Compound & Symmetry & Functional & Bader partial charge averaged over Ag sites [e] & Bader partial charge averaged over Se sites [e] \\
\hline
disilver selenide & Fm-3m & r²SCAN & 0.32 & -0.64 \\